* +2 charge state of the peroxide created when holes self-trap in amorphous 2:1:3 In-Ga-Zn oxide, charge +2, as a peroxide ion, with O bonded to In at 2.20 Å, In at 2.23 Å, In at 2.41 Å, and O bonded to Zn at 2.05 Å, In at 2.11 Å: r²SCAN (remark: a learned potential made the glass) O-O bond length 1.518 Å, highest harmonic wavenumber of the defect's atoms, with the host held 794 cm-1, mean Bader charge of that O -0.71 e
* O_i in a-In-Ga-O (In:Ga = 1:5), charge 0, as a peroxide ion, with O bonded to Ga at 1.88 Å, Ga at 1.96 Å, and O bonded to Ga at 1.87 Å: r²SCAN (remark: a learned potential made the glass) O-O bond length 1.478 Å, highest harmonic wavenumber of the defect's atoms, with the host held 888 cm-1, mean Bader charge of that O -0.70 e
* an interstitial O2 molecule in amorphous InGaZnO4 (cooled at 270 K/ps), charge -1, as a superoxide ion, with O bonded to In at 2.22 Å, In at 2.33 Å, and O bonded to Zn at 2.09 Å: r²SCAN (remark: a learned potential made the glass) O-O bond length 1.320 Å, highest harmonic wavenumber of the defect's atoms, with the host held 1152 cm-1, mean Bader charge of that O -0.39 e
* interstitial oxygen in amorphous indium gallium zinc oxide (In:Ga:Zn = 4:2:3), charge 0, as a peroxide ion, with O bonded to Ga at 1.92 Å, Zn at 2.08 Å, and O bonded to Zn at 1.94 Å, Zn at 1.99 Å: r²SCAN (remark: a learned potential made the glass) O-O bond length 1.480 Å, highest harmonic wavenumber of the defect's atoms, with the host held 882 cm-1, mean Bader charge of that O -0.72 e
* interstitial O2 molecule in a-InGaO with In:Ga = 3:1, charge -1, as a superoxide ion, with O bonded to In at 2.28 Å, In at 2.33 Å, and O bonded to In at 2.41 Å: r²SCAN (remark: a learned potential made the glass) O-O bond length 1.321 Å, highest harmonic wavenumber of the defect's atoms, with the host held 1165 cm-1, mean Bader charge of that O -0.41 e
* +2 charge state of the peroxide created when holes self-trap in amorphous 1:3:2 In-Ga-Zn oxide, charge +2, as a peroxide ion, with O bonded to Ga at 1.87 Å, In at 2.21 Å, and O bonded to Zn at 1.92 Å, In at 2.56 Å: r²SCAN (remark: a learned potential made the glass; the holes would rather be in the valence band) O-O bond length 1.493 Å, highest harmonic wavenumber of the defect's atoms, with the host held 869 cm-1, mean Bader charge of that O -0.70 e
* interstitial O in amorphous In-Ga-Zn oxide (In:Ga:Zn = 10:1:1), charge 0, as a peroxide ion, with O bonded to Ga at 1.87 Å, In at 2.24 Å, and O bonded to In at 2.21 Å, In at 2.30 Å: r²SCAN (remark: a learned potential made the glass) O-O bond length 1.461 Å, highest harmonic wavenumber of the defect's atoms, with the host held 940 cm-1, mean Bader charge of that O -0.71 e
* interstitial oxygen in amorphous indium gallium zinc oxide (In:Ga:Zn = 2:3:1), charge 0, as a peroxide ion, with O bonded to Ga at 1.95 Å, In at 2.11 Å, and O bonded to Ga at 2.09 Å, In at 2.17 Å, In at 2.27 Å: r²SCAN (remark: a learned potential made the glass) O-O bond length 1.452 Å, highest harmonic wavenumber of the defect's atoms, with the host held 924 cm-1, mean Bader charge of that O -0.71 e
* interstitial molecular O2 in amorphous In-Ga-Zn-O with In:Ga:Zn of 1:2:1, charge -2, as a peroxide ion, with O bonded to Ga at 2.11 Å, Zn at 2.30 Å, In at 2.37 Å, and O bonded to Ga at 2.03 Å, In at 2.26 Å: r²SCAN (remark: a learned potential made the glass) O-O bond length 1.475 Å, highest harmonic wavenumber of the defect's atoms, with the host held 860 cm-1, mean Bader charge of that O -0.72 e
* +2 charge state of the peroxide created when holes self-trap in amorphous 3:2:1 In-Ga-Zn oxide, charge +2, as a peroxide ion, with O bonded to Zn at 2.07 Å, In at 2.12 Å, and O bonded to In at 2.09 Å, In at 2.24 Å: r²SCAN (remark: a learned potential made the glass) O-O bond length 1.489 Å, highest harmonic wavenumber of the defect's atoms, with the host held 878 cm-1, mean Bader charge of that O -0.70 e
* interstitial molecular O2 in amorphous In-Ga-Zn-O with In:Ga:Zn of 1:1:4, charge -1, as a superoxide ion, with O bonded to Zn at 2.11 Å, Zn at 2.46 Å, and O bonded to Zn at 2.36 Å, In at 2.40 Å: r²SCAN (remark: a learned potential made the glass) O-O bond length 1.329 Å, highest harmonic wavenumber of the defect's atoms, with the host held 1135 cm-1, mean Bader charge of that O -0.42 e
* +2 charge state of the peroxide created when holes self-trap in amorphous 1:3:6 In-Ga-Zn oxide, charge +2, as a peroxide ion, with O bonded to Ga at 1.91 Å, In at 2.14 Å, and O bonded to Zn at 1.92 Å, Zn at 2.25 Å: r²SCAN (remark: a learned potential made the glass; the holes would rather be in the valence band) O-O bond length 1.492 Å, highest harmonic wavenumber of the defect's atoms, with the host held 840 cm-1, mean Bader charge of that O -0.69 e
* interstitial O2 molecule in a-InZnO with In:Zn = 1:5, charge -2, as a peroxide ion, with O bonded to Zn at 1.93 Å, Zn at 2.22 Å, Zn at 2.23 Å, and O bonded to In at 2.14 Å, In at 2.32 Å: r²SCAN (remark: a learned potential made the glass) O-O bond length 1.477 Å, highest harmonic wavenumber of the defect's atoms, with the host held 877 cm-1, mean Bader charge of that O -0.69 e
* peroxide state of self-trapped holes (charge +2) in amorphous Ga-Zn oxide with cation ratio Ga:Zn = 1:1, charge +2, as a peroxide ion, with O bonded to Ga at 1.93 Å, Zn at 2.01 Å, and O bonded to Ga at 1.91 Å, Zn at 1.97 Å: r²SCAN (remark: a learned potential made the glass; the holes would rather be in the valence band) O-O bond length 1.484 Å, highest harmonic wavenumber of the defect's atoms, with the host held 865 cm-1, mean Bader charge of that O -0.70 e
* an interstitial O2 molecule in amorphous In-Zn oxide (In:Zn = 1:1), charge -1, as a superoxide ion, with O bonded to Zn at 1.99 Å, Zn at 2.09 Å, and O bonded to Zn at 2.32 Å, In at 2.41 Å: r²SCAN (remark: a learned potential made the glass) O-O bond length 1.349 Å, highest harmonic wavenumber of the defect's atoms, with the host held 1065 cm-1, mean Bader charge of that O -0.45 e
* interstitial oxygen in amorphous indium gallium zinc oxide (In:Ga:Zn = 5:1:3), charge 0, as a peroxide ion, with O bonded to Ga at 1.92 Å, In at 2.46 Å, In at 2.61 Å, and O bonded to Zn at 2.11 Å, In at 2.15 Å: r²SCAN (remark: a learned potential made the glass) O-O bond length 1.498 Å, highest harmonic wavenumber of the defect's atoms, with the host held 874 cm-1, mean Bader charge of that O -0.72 e
* interstitial O in amorphous In-Zn oxide (In:Zn = 5:1), charge 0, as a peroxide ion, with O bonded to In at 2.24 Å, In at 2.26 Å, In at 2.48 Å, and O bonded to Zn at 1.99 Å, In at 2.16 Å, In at 2.47 Å: r²SCAN (remark: a learned potential made the glass) O-O bond length 1.490 Å, highest harmonic wavenumber of the defect's atoms, with the host held 882 cm-1, mean Bader charge of that O -0.71 e
* interstitial molecular O2 in amorphous In-Ga-Zn-O with In:Ga:Zn of 2:1:2, charge -1, as a superoxide ion, with O bonded to Zn at 2.47 Å, and O bonded to Zn at 2.04 Å, Zn at 2.16 Å: r²SCAN (remark: a learned potential made the glass; in a larger cell the conduction band may take its electrons) O-O bond length 1.329 Å, highest harmonic wavenumber of the defect's atoms, with the host held 1157 cm-1, mean Bader charge of that O -0.41 e
* an interstitial O2 molecule in amorphous Ga2O3, charge -2, as a peroxide ion, with O bonded to Ga at 2.07 Å, Ga at 2.09 Å, Ga at 2.09 Å, and O bonded to Ga at 1.95 Å, Ga at 2.08 Å, Ga at 2.11 Å: r²SCAN (remark: a learned potential made the glass) O-O bond length 1.497 Å, highest harmonic wavenumber of the defect's atoms, with the host held 885 cm-1, mean Bader charge of that O -0.73 e
* interstitial O2 molecule in a-GaZnO with Ga:Zn = 2:1, charge -2, as a peroxide ion, with O bonded to Zn at 1.97 Å, Zn at 2.01 Å, and O bonded to Ga at 1.87 Å, Zn at 2.06 Å: r²SCAN (remark: a learned potential made the glass) O-O bond length 1.471 Å, highest harmonic wavenumber of the defect's atoms, with the host held 899 cm-1, mean Bader charge of that O -0.71 e
* interstitial O in amorphous In-Ga-Zn oxide (In:Ga:Zn = 4:1:1), charge 0, as a peroxide ion, with O bonded to In at 2.22 Å, In at 2.30 Å, In at 2.30 Å, and O bonded to In at 2.16 Å, In at 2.17 Å: r²SCAN (remark: a learned potential made the glass) O-O bond length 1.473 Å, highest harmonic wavenumber of the defect's atoms, with the host held 893 cm-1, mean Bader charge of that O -0.71 e
* interstitial O2 molecule in a-InGaO with In:Ga = 2:1, charge -2, as a peroxide ion, with O bonded to In at 2.29 Å, and O bonded to Ga at 2.05 Å, Ga at 2.21 Å, In at 2.22 Å: r²SCAN (remark: a learned potential made the glass; in a larger cell the conduction band may take its electrons) O-O bond length 1.484 Å, highest harmonic wavenumber of the defect's atoms, with the host held 838 cm-1, mean Bader charge of that O -0.71 e
* an interstitial O2 molecule in amorphous Ga-Zn oxide (Ga:Zn = 1:2), charge -2, as a peroxide ion, with O bonded to Zn at 2.08 Å, Zn at 2.11 Å, Zn at 2.17 Å, and O bonded to Ga at 1.91 Å, Zn at 2.16 Å: r²SCAN (remark: a learned potential made the glass) O-O bond length 1.488 Å, highest harmonic wavenumber of the defect's atoms, with the host held 870 cm-1, mean Bader charge of that O -0.71 e
* an interstitial O2 molecule in amorphous In-Zn oxide (In:Zn = 2:1), charge -1, as a superoxide ion, with O bonded to In at 2.36 Å, and O bonded to In at 2.33 Å, In at 2.38 Å: r²SCAN (remark: a learned potential made the glass) O-O bond length 1.322 Å, highest harmonic wavenumber of the defect's atoms, with the host held 1166 cm-1, mean Bader charge of that O -0.39 e
* peroxide O-O bond arising from self-trapping of holes (net charge +2) in the amorphous In2O3 network, charge +2, as a peroxide ion, with O bonded to In at 2.14 Å, In at 2.22 Å, and O bonded to In at 2.14 Å: r²SCAN (remark: a learned potential made the glass) O-O bond length 1.476 Å, highest harmonic wavenumber of the defect's atoms, with the host held 878 cm-1, mean Bader charge of that O -0.69 e
* interstitial oxygen in amorphous indium gallium zinc oxide (In:Ga:Zn = 3:1:2), charge 0, as a peroxide ion, with O bonded to In at 2.12 Å, In at 2.20 Å, and O bonded to Zn at 2.03 Å, In at 2.19 Å, In at 2.27 Å: r²SCAN (remark: a learned potential made the glass) O-O bond length 1.502 Å, highest harmonic wavenumber of the defect's atoms, with the host held 863 cm-1, mean Bader charge of that O -0.70 e
* O_i in a-In-Ga-O (In:Ga = 1:2), charge 0, as a peroxide ion, with O bonded to Ga at 1.95 Å, In at 2.31 Å, In at 2.54 Å, and O bonded to In at 2.19 Å, In at 2.22 Å, In at 2.49 Å: r²SCAN (remark: a learned potential made the glass) O-O bond length 1.467 Å, highest harmonic wavenumber of the defect's atoms, with the host held 931 cm-1, mean Bader charge of that O -0.72 e
* O_i in a-In-Ga-O (In:Ga = 1:1), charge 0, as a peroxide ion, with O bonded to Ga at 2.00 Å, In at 2.16 Å, and O bonded to In at 2.22 Å, In at 2.34 Å, In at 2.53 Å: r²SCAN (remark: a learned potential made the glass) O-O bond length 1.507 Å, highest harmonic wavenumber of the defect's atoms, with the host held 836 cm-1, mean Bader charge of that O -0.73 e
* an interstitial O2 molecule in amorphous In-Zn oxide (In:Zn = 1:3), charge -1, as a superoxide ion, with O bonded to Zn at 2.30 Å, and O bonded to Zn at 2.03 Å, Zn at 2.09 Å: r²SCAN (remark: a learned potential made the glass) O-O bond length 1.319 Å, highest harmonic wavenumber of the defect's atoms, with the host held 1189 cm-1, mean Bader charge of that O -0.41 e